amorphous Al2O3 with 7.2 OH per nm², reaction CoCp(CO)2 → Co(C5H5)(CO)* + CO (CoCp(CO)2 = dicarbonyl(cyclopentadienyl)cobalt), 1.11 nm² cell by r2SCAN+rVV10 (remark: one patch of a glass that a learned potential made; the slab has a lower form) => dTS(Co–O) of the bond formed in the reaction 2.06 Å, Co–C separation at the saddle point for the bond that breaks 2.22 Å, lower bound on the imaginary frequency along the reaction coordinate at the transition state 149 cm-1